* Y4CuZn2Ga intermetallic [R-3m], (11-20) surface plane, film thickness 4.9 Å: LDA vacuum work function 3.55 eV
* Au8Ga2Sb [C2/m], (110) surface, 7.5 Å film: BEEF-vdW (remark: doubtful: the cells may differ in a second way, such as a distortion that only some of them made, so their differences needn't come from the stated change) vacuum work function 4.83 eV
* TaCo6Si6 (tantalum cobalt silicide) [P6/mmm], (10-11) surface plane, film thickness 10.9 Å: PBEsol vacuum work function 5.05 eV
* Ta8Cr intermetallic [I4/mmm], (110) surface plane, film thickness 13.8 Å: r2SCAN vacuum work function 4.86 eV
* Co2PtNi8 intermetallic [C2/m], (001) surface plane, film thickness 10.7 Å: HSE06 vacuum work function 3.98 eV
* ZrSnS2Te2, bromine on the sulfur site (next to 2 Sn and 1 Zr) in a sheet, 1 out of 12: PBEsol (remark: doubtful) vacuum work function 5.23 eV
* WRu5 intermetallic, (10-10)-oriented slab, ~8 Å slab cut parallel to the {11-20} planes of the hexagonal parent structure: PBEsol vacuum work function 4.53 eV
* BaPdZnAl [R3m], (11-20) surface, 4.4 Å film: PBEsol vacuum work function 3.24 eV
* stage-1 LiC6(10-10), film thickness 3.7 Å: r2SCAN vacuum work function 6.39 eV
* HfTi2O (hafnium titanium oxide) [Cmmm], (100) surface plane, film thickness 9.2 Å: r2SCAN+D3(BJ) vacuum work function 4.04 eV
* Fe5PtPdNi3 intermetallic [P4mm], (110) surface plane, film thickness 7.3 Å: HSE06 vacuum work function 4.44 eV
* Mg3Pd intermetallic, (11-20)-oriented slab, with a thickness of about 12 Å: HSE06 vacuum work function 3.82 eV